LaIr3GeSi (P63/mmc, #194)
functional: r2SCAN meta-GGA
remark: doubtful: it includes the strain energy of another functional's geometry
total-energy difference E − E(ordered P6/mmm): 16.72 meV atom⁻¹